First-principles data

LAK run on cubic BiO3Rb (Pm-3m, #221), -2.4% uniaxial strain along [110] finished: density of states within about 0.2 eV of the Fermi level = 0.322 states/eV per atom
PBE+D3(BJ) run on NbReS2Se2 (R3m), +3% biaxial strain in the (0001) plane, other dimensions held (remark: doubtful: the average over energy may be far from the value at the Fermi level itself, and can even change the other way) finished: density of states within about 0.2 eV of the Fermi level = 0.661 states/eV per atom
LDA run on MnGaSe2Br (P2/m) (remark: not the ground state) finished: density of states within about 0.2 eV of the Fermi level = 0.268 states/eV per atom, spin polarisation near the Fermi level = 19.65 %, largest spin moment on one atom = 4.205 μB
r2SCAN run on tetragonal AuFe6Pt (P4/mmm, #123) finished: density of states within about 0.2 eV of the Fermi level = 0.954 states/eV per atom, spin polarisation near the Fermi level = -72.75 %, largest spin moment on one atom = 2.978 μB
PBEsol run on monoclinic GeNi3PtSi3 (Pm, #6), +2% biaxial strain in the (001) plane finished: density of states within about 0.2 eV of the Fermi level = 0.276 states/eV per atom, energy relative to the unstrained cell = 8.858 meV/atom, mean in-plane stress, positive in tension = 5.365 GPa
r2SCAN run on rhombohedral Co2Ni2Pd (R-3m, #166) finished: density of states within about 0.2 eV of the Fermi level = 1.094 states/eV per atom, spin polarisation near the Fermi level = -74.42 %, largest spin moment on one atom = 2.011 μB
PW91 run on tetragonal B2La (I4/mmm, #139) finished: density of states within about 0.2 eV of the Fermi level = 0.559 states/eV per atom, mean Fermi velocity = 5.225 10⁵ m/s
WC run on rock-salt tantalum carbide (Fm-3m, #225) finished: density of states within about 0.2 eV of the Fermi level = 0.313 states/eV per atom, mean Fermi velocity = 9.661 10⁵ m/s
r2SCAN+rVV10 run on TaNbMo (P3m1) finished: density of states within about 0.2 eV of the Fermi level = 0.902 states/eV per atom, mean Fermi velocity = 5.134 10⁵ m/s
PBE run on monoclinic Al2CuPt (Cm, #8) finished: density of states within about 0.2 eV of the Fermi level = 0.263 states/eV per atom, mean Fermi velocity = 7.744 10⁵ m/s, Drude plasma energy (mean over directions) = 5.933 eV, resistivity times mean free path, ρλ (mean over directions) = 13.19 10⁻¹⁶ Ω m²
PBE run on monoclinic CoFe2Ni4Pd (C2/m, #12), -0.75% uniaxial strain along [010] finished: density of states within about 0.2 eV of the Fermi level = 0.749 states/eV per atom, spin polarisation near the Fermi level = -59.29 %, largest spin moment on one atom = 2.906 μB, energy relative to the unstrained cell = 0.306 meV/atom, uniaxial stress, positive in tension = -1.060 GPa
r2SCAN run on orthorhombic CoMoNbRu (Pmmm, #47), +1% biaxial strain in the (100) plane, other dimensions held finished: density of states within about 0.2 eV of the Fermi level = 1.015 states/eV per atom, mean Fermi velocity = 4.645 10⁵ m/s
LDA run on monoclinic CoGe4Ni3 (Pm, #6), -3% uniaxial strain along [001], other dimensions held finished: density of states within about 0.2 eV of the Fermi level = 0.323 states/eV per atom
PBE run on orthorhombic CuF4In (Cmmm, #65), +5.4% shear strain between [010] and [100] (remark: doubtful) finished: density of states within about 0.2 eV of the Fermi level = 0.251 states/eV per atom, spin polarisation near the Fermi level = -73.36 %
PBEsol run on tetragonal FeMnO6Sr2 (P4/mmm, #123) (remark: doubtful) finished: density of states within about 0.2 eV of the Fermi level = 0.252 states/eV per atom, spin polarisation near the Fermi level = 46.62 %
PBEsol run on delta-niobium nitride finished: density of states within about 0.2 eV of the Fermi level = 0.490 states/eV per atom, mean Fermi velocity = 8.429 10⁵ m/s